substitutional nitrogen (N_O) near the interface in an amorphous HfO2-on-InGaZn4O7 stack, both layers amorphous, site in the amorphous InGaZn4O7 film, 4.0 Å off interface 2, bonds to 1 gallium and 2 zinc | TASK (remark: one site in one model; shallow levels aren't counted; includes a wider rearrangement of the stack; a more oxidized form may be more stable) | q(E_F = E_VBM), a-InGaZn4O7: 5 e | stable charge state at the CBM of amorphous InGaZn4O7: -1 e